Calculations on Mg4AuSn3 (P4/mmm) with r2SCAN yield a Fermi-level density of states of 0.35 per eV per atom.

With r2SCAN, we obtain for PtZn6Ga12 (R-3) a Fermi-level density of states of 0.33 per eV per atom.

Calculations on Ir₃ScSi₇ (R3̄c, rhombohedral) with r2SCAN yield a Fermi-level density of states of 0.037 per eV per atom.

With r2SCAN, we obtain for O₃₃PTa₁₂ (C2, monoclinic) a Fermi-level density of states of 0.18 per eV per atom.

With r2SCAN, we obtain for In₃Mg₂Ni₃ (P6₃/mcm, hexagonal) a Fermi-level density of states of 0.32 per eV per atom.

Calculations on AuCaSr₂ (Cmcm, orthorhombic) with r2SCAN yield a Fermi-level density of states of 1.05 per eV per atom.

With r2SCAN, we obtain for BiFe₂Pd₈ (C2/m, monoclinic) a Fermi-level density of states of 0.53 per eV per atom.

With r2SCAN, we obtain for Au₄GeIn₃ (Pmm2, orthorhombic) a Fermi-level density of states of 0.29 per eV per atom.